First-principles data

- amorphous InGaZnO_x (In/Ga/Zn molar ratio 1/4/1), O atom (bonded to 2 Ga at 1.82 to 1.85 Å), defect-free, melt-quenched sample 6: HSE06 on r2SCAN geometries (remark: such values missed their lab check; a learned potential made the glass; the sign means little, as η is near 1) ¹⁷O QCC (C_Q) -5.06 MHz
- a-In-Ga-O (cation ratio In:Ga = 2:1), O atom (bonded to 2 In and 1 Ga at 1.83 to 2.23 Å), defect-free, melt-quenched sample 7: HSE06 on r2SCAN geometries (remark: such values missed their lab check; a learned potential made the glass) ¹⁷O QCC (C_Q) 5.62 MHz
- amorphous Ga-Zn oxide (Ga:Zn = 1:1), O atom (bonded to 1 Ga and 2 Zn; 3.67 Å from the defect) at an O vacancy (charge +2; the missing O was bonded to 4 Zn; nearest metals Zn at 1.8 Å, Zn at 2.1 Å, Zn at 2.4 Å, Zn at 2.5 Å and Ga at 3.0 Å): LAK on r2SCAN geometries (remark: such values missed their lab check; a learned potential made the glass) ¹⁷O QCC (C_Q) 3.46 MHz
- a-In-Zn-O (cation ratio In:Zn = 5:1), O atom (bonded to 2 In and 2 Zn; 3.02 Å from the defect) at interstitial H (charge -1; as H on metal; nearest metals In at 1.8 Å, In at 1.9 Å, In at 2.1 Å, Zn at 3.1 Å and In at 3.4 Å): LAK on r2SCAN geometries (remark: such values missed their lab check; a learned potential made the glass; the structure isn't a minimum in HSE06; usually not the lowest form at this charge) ¹⁷O QCC (C_Q) -1.91 MHz
- amorphous InGaZnO_x (In/Ga/Zn molar ratio 3/2/1), O atom (bonded to 2 In and 2 Ga; to 1 In and 2 Ga without the defect; 3.93 Å from the defect) at interstitial H (charge -1; as a hydroxyl; nearest metals Ga at 2.4 Å, Ga at 2.5 Å, In at 2.6 Å, In at 2.9 Å and Ga at 3.3 Å): LAK on r2SCAN geometries (remark: such values missed their lab check; a learned potential made the glass; metals trap two of the electrons, and in HSE06 such forms are almost never as stable as charge +1) ¹⁷O QCC (C_Q) -1.41 MHz
- amorphous InGaZnO_x (In/Ga/Zn molar ratio 2/3/1), O atom (bonded to 1 Ga and 2 Zn; 3.96 Å from the defect) at an O vacancy (charge +2; the missing O was bonded to 1 In and 2 Ga; nearest metals Ga at 2.0 Å, In at 2.0 Å, Ga at 3.0 Å, Ga at 3.1 Å and Ga at 3.5 Å): r2SCAN (remark: such values missed their lab check; a learned potential made the glass) ¹⁷O QCC (C_Q) 4.55 MHz, quadrupolar asymmetry parameter η_Q 0.66
- amorphous Ga-Zn oxide (Ga:Zn = 1:5), O atom (bonded to 1 Ga and 3 Zn; 3.29 Å from the defect) at an O vacancy (charge +2; the missing O was bonded to 1 Ga and 2 Zn; nearest metals Zn at 2.0 Å, Zn at 2.7 Å, Ga at 2.7 Å, Zn at 2.8 Å and Zn at 3.0 Å): r2SCAN (remark: such values missed their lab check; a learned potential made the glass; includes a lasting rearrangement of the glass; the sign means little, as η is near 1) ¹⁷O QCC (C_Q) 2.19 MHz, quadrupolar asymmetry parameter η_Q 0.99
- a-In-Ga-O (cation ratio In:Ga = 1:2), O atom (bonded to 3 Ga at 1.85 to 1.95 Å), defect-free, melt-quenched sample 3: HSE06 on r2SCAN geometries (remark: such values missed their lab check; a learned potential made the glass) ¹⁷O QCC (C_Q) 6.20 MHz
- a-Ga-Zn-O (cation ratio Ga:Zn = 2:1), O atom (bonded to 2 Ga and 2 Zn at 1.88 to 2.13 Å) (the lower in coupling of 2 such), defect-free, melt-quenched sample 3: r2SCAN (remark: such values missed their lab check; a learned potential made the glass) ¹⁷O QCC (C_Q) -2.60 MHz, quadrupolar asymmetry parameter η_Q 0.18
- a-Ga-Zn-O (cation ratio Ga:Zn = 1:2), O atom (bonded to 1 Ga and 2 Zn at 1.77 to 1.96 Å), defect-free, melt-quenched sample 5: HSE06 on r2SCAN geometries (remark: such values missed their lab check; a learned potential made the glass; the sign means little, as η is near 1) ¹⁷O QCC (C_Q) -5.03 MHz
- a-In-Ga-O (cation ratio In:Ga = 1:5), O atom (bonded to 3 Ga; 2.69 Å from the defect) at interstitial H (charge -1; as H on metal; nearest metals Ga at 1.6 Å, Ga at 2.3 Å, Ga at 2.4 Å, Ga at 2.9 Å and In at 3.2 Å): r2SCAN (remark: such values missed their lab check; a learned potential made the glass; usually not the lowest form at this charge) ¹⁷O QCC (C_Q) 6.68 MHz, quadrupolar asymmetry parameter η_Q 0.11